Calculated properties

Q: What does r²SCAN give for Cl replacing Si at the (113) twin boundary in C54-phase TiSi2 (substituting for Si 2.1 Å from the boundary plane, one solute atom per 0.72 nm², with a the shortest axis and c the longest) (remark: not checked against measurements)?
A: The segregation energy from substitutional solution in the TiSi2 bulk (negative when the solute is bound) is -0.48 eV.